Simulation summary

## β-Si<sub>3</sub>N<sub>4</sub>(10-10) with NH<sub>2</sub> and NH coverages of 4.5 and 4.5 nm⁻², recoil ejection of NH2 from the surface, single trajectory, recoil energy 5.418 eV, whole NH<sub>2</sub> group kicked along the outward surface normal, 1 N–Si bond to the surface, group's N atom 0.52 Å below the topmost atom, 1.32 nm² cell, 0 K
r²SCAN molecular dynamics results
greatest atomic displacement in the substrate at the instant the recoiling NH<sub>2</sub> escapes: 0.50 Å